Computed values

[r²SCAN+rVV10 on rescaled r²SCAN geometries] CuAl2 (space group I4/mcm), P trapped at a vacancy of Cu, P next to 2 Cu and 8 Al, including the vacancy's formation, P taken from P2 gas, removed Cu referred to the pure element (remark: not checked against measurements): solution energy (without zero-point energy) = -0.14 eV, solution energy (with zero-point energy from r2SCAN) = -0.12 eV
[PBEsol on rescaled r²SCAN geometries] titanium silicide TiSi2 (space group Fddd), nitrogen trapped by the silicon vacancy, 1 Si and 3 Ti around the N atom, energy to form the vacancy counted, N2 gas as the N source, removed Si placed in a pure Si reservoir (remark: not checked against measurements): solution energy (without zero-point energy) = 2.15 eV, solution energy (with zero-point energy from r2SCAN) = 2.16 eV
[RPBE on r²SCAN geometries] nickel silicide NiSi (space group Pnma), Ni-site Mg, element-rich limits at μi = μi(pure element) or where a vacancy formation energy reaches zero, other compounds neglected (remark: not checked against measurements): solution energy (Ni-rich, Mg from bulk Mg) = 2.59 eV, solution energy (Si-rich, Mg from bulk Mg) = 1.67 eV
[optB86b-vdW on r²SCAN geometries] Ta4N5 (space group I4/m), Cu on N's site, the lowest of the inequivalent sites, rich limits set by the pure elements or spontaneous vacancies, ignoring other compounds (remark: not checked against measurements): solution energy (Ta-rich, Cu from bulk Cu) = 1.48 eV, solution energy (N-rich, Cu from bulk Cu) = 3.52 eV
[DD-PBE0 on r²SCAN geometries] an extra Al atom in amorphous Y2Si2O7, charge +1, Fermi level at mid-gap, mean over cells' lowest sites (remark: not checked against measurements; a learned potential made the glass): solution energy (against a free Al atom) = -4.92 eV
[RPBE on rescaled r²SCAN geometries] intermetallic CoAl (space group Pm-3m), boron trapped by the cobalt vacancy, B with 8 Al and 6 Co neighbors, incl. vacancy formation, μ_B from B2H6 with H2 released, μ_Co from pure Co (remark: not checked against measurements; run without spin, though r2SCAN would give the crystal moments): solution energy (without zero-point energy) = 3.04 eV, solution energy (with zero-point energy from r2SCAN) = 2.66 eV
[r²SCAN+rVV10] Al2O3 glass, one H2 molecule, lowest-energy solute site in one amorphous cell, centred 2.08 Å from the nearest atom of the solute-free host, minimum solute–host separation r(H–O) = 2.00 Å (remark: not checked against measurements; a learned potential made the glass): solution energy (from the free gas, negative if bound) = 0.17 eV, zero-point correction to the solution energy = 0.19 eV
[PBEsol on rescaled r²SCAN geometries] intermetallic NbAl3 (space group I4/mmm), hydrogen trapped by the aluminum vacancy, energetically preferred Al site, H adjacent to 2 Nb and 2 Al, includes forming the vacancy, H2 gas as the hydrogen source, removed atom going to pure aluminum (remark: not checked against measurements; it has a very soft mode at the vacancy, so its vibrations are rough): solution energy (with zero-point energy from r2SCAN) = 1.79 eV